Calculated properties

crystal  space group  functional  formation energy [eV/atom]
Pt<sub>3</sub>Se<sub>2</sub>  P-3m1, trigonal  r²SCAN+rVV10  0.25